tetragonal (P42/nmc) ZrO2 with Ga on 6.25% of the cation sites and compensating vacancies on 1.56% of the O sites (clamped to the polar phase's (001) plane at 0% biaxial strain, in its own lowest orientation, one quasi-random Zr30Ga2O63 cell) was studied in r2SCAN+rVV10, where its mass density ρ equals 5.989 g/cc and its effective phonon frequency of the polar modes equals 219 cm^-1.
The removal of one surface atom as NiBr2(g) on Br/NiSi(010) (coverage 7.1 atoms nm⁻², clean starting surface, Pnma cell with b shortest) (1.13 nm² cell) was studied in rev-vdW-DF2//r2SCAN+rVV10 (remark: not checked against measurements; a rebuilt layer, which a real surface needn't reach; an upper bound; the starting surface has a lower form), where its removal energy at the easiest site found, with any ligands taken from the surface equals 4.22 eV.
Within r2SCAN+rVV10, the reaction La(THF)* + 3 Cl* → La vacancy + LaCl3(THF)(g) at a top La atom (originally bonded to 8 Cl) on (10-10) surface of LaCl₃ (1.96 nm² cell) (remark: not checked against measurements) is found to have an E_des of the etch product of 4.83 eV.
A Zn atom (bonded to 2 C, and to 2 Ru of the surface) of intact adsorbed ZnMe2 on clean RuAl(110) (coverage 1.00 per nm²) was studied in r2SCAN+rVV10 (remark: at best metastable, as a reacted form is lower), where its length of the Zn–C bond equals 1.99 Å, its d(Zn–Ru_surf) equals 2.50 Å and its z − z(top heavy atom of the adsorbate-free surface) equals 2.1 Å.
Benzotriazole adsorbed on clean W(110) (1.13 nm² cell, gas at 10 Pa) was studied in transition-state theory on r2SCAN+rVV10, where its lg θeq for molecular adsorption at 250 °C, with no reactions considered equals 0.0.
Within r2SCAN+rVV10//rev-vdW-DF2, CO adlayer on the Ru(10-15) surface (1.35 nm² cell) is found to have a ΔE_ads per adsorbate (mean, 15.5 nm^-2, negative = exothermic) of -1.67 eV.
A Cl atom (in ClHSi; bonded to Si) of the adsorbed product of the step N-SiH2Cl* + H → N-SiHCl* + H2 (earlier: SiH2Cl2 binds at N-H and loses Cl as HCl) on β-Si₃N₄(0001) termination carrying 6.0 NH₂ + 6.0 NH per nm² (coverage 0.67 per nm²) was studied in HSE06 ΔSCF on r2SCAN+rVV10 geometries (remark: not checked against measurements; the product may have lower forms), where its Cl 2p3/2 binding energy minus that of Cl bonded to Si in gaseous SiH₂Cl₂ equals -2.57 eV.
Within r2SCAN+rVV10, HfO₂ in the tetragonal P42/nmc structure with Dy replacing 12.5% of the cations, charge-balanced by vacancies on 3.12% of the O sites (stress-free, one quasi-random Hf28Dy4O62 cell) (remark: this method missed its lab check; the tetragonal cell is distorted, and is tetragonal only on average; the cell is held, and may deform if free) is found to have a mean static relative permittivity at constant strain of 32.5, a lowest principal low-frequency permittivity at constant strain, electronic plus ionic of 28.9, a middle principal static relative permittivity at fixed strain of 30.3 and a largest principal static εr at constant strain of 38.4.
One Cl atom captured by the Sc monovacancy in Al3 Sc1 (Pm-3m, No. 221) (Cl next to 12 Al, including the vacancy's formation, Cl taken from Cl2 gas, removed Sc referred to the pure element) was studied in RPBE on rescaled r2SCAN geometries (remark: not checked against measurements), where its energy of solution ΔE_sol (ZPE not included) equals 3.01 eV and its solution energy including r2SCAN zero-point energy equals 3.02 eV.
Within DFT (r2SCAN), substitutional Rh on the Ti site in amorphous TiSi (mean over sites) (remark: a learned potential made the glass) is found to have a net Bader charge of Rh of -1.12 e, a Bader atomic volume of Rh of 19.0 Å³, a m_Rh of 0.0 μ_B and a shortest interatomic distance from Rh of 2.38 Å.
Within DFT (r2SCAN), an O atom (bonded to 1 In, 1 Ga and 1 Zn; 3.24 Å from the defect) at an O vacancy holding one H (charge -1; as H on metal; the missing O was bonded to 1 In and 2 Ga; nearest metals Ga at 1.5 Å, Ga at 1.7 Å, In at 2.7 Å, Zn at 3.1 Å and In at 3.5 Å) in amorphous multicomponent oxide with In, Ga and Zn cations in a mole ratio of 1:3:2 (remark: such values missed their lab check; a learned potential made the glass; metals trap two of the electrons, and in HSE06 such forms are almost never as stable as charge +1) is found to have a ¹⁷O quadrupolar coupling constant C_Q of 4.70 MHz and an asymmetry parameter η of the electric field gradient tensor of 0.64.
Ta(cyclo[CCHCHCHCH])Cp adsorbed on Si-terminated TaSi2(10-12) was studied in r2SCAN+rVV10//rev-vdW-DF2 (remark: the same calculation in rev-vdW-DF2 missed its lab check), where its formation energy relative to Ta(s), CH₄(g) and H₂(g) equals 10.44 eV.
Within DFT (r2SCAN), interstitial Ir in diamond cubic Si (Fd-3m) (net spin 1 μB at charge 0 and 0 μB at charge -1) (remark: the carrier changes its orbital on the way; such barriers missed their lab check, and real ones can be far lower) is found to have a classical barrier for electron capture at charge state 0 (configuration-coordinate diagram) of 0.12 eV and a Marcus-theory energy barrier to electron capture, initial charge 0 of 0.09 eV.
Within PBEsol on HSE06 geometries, a vacancy of N in wurtzite AlN (P63mc) (charge -2, spin 1/2, about Cs symmetry, nucleus: Al with 3 N at 1.95 to 1.96 Å, 2.69 Å from the atom with the most spin, mean of 2 alike) is found to have a local spin population from Voronoi analysis of 0.170 electrons.
An O atom (bonded to 1 In, 1 Ga and 1 Zn; 2.95 Å from the defect) at interstitial H (charge -1; as H on metal; nearest metals Zn at 1.6 Å, Zn at 1.8 Å, Ga at 3.0 Å, Zn at 3.4 Å and Zn at 3.4 Å) in melt-quenched amorphous InGaZnO₄ (quench rate 3 K/ps) was studied in DFT (r2SCAN) (remark: not checked against measurements; a learned potential made the glass; usually not the lowest form at this charge; includes a lasting rearrangement of the glass; without the cell's charged background, about 0.2 eV higher per unit of positive charge; with the core hole its sign may differ), where its initial-state ΔBE(O 1s) vs. the O mean in the defect-free film equals 0.23 eV and its change in the atom's initial-state O 1s binding energy on introducing the defect equals -0.08 eV.
the gas-phase dissociative ionization e⁻ + WF2 → WF⁺ + F + 2 e⁻ was studied in CCSD(T)//ωB97X-D3(BJ) (remark: not checked against measurements; a ground state's spin is unsure), where its 0 K thermochemical limit for the reaction equals 14.39 eV.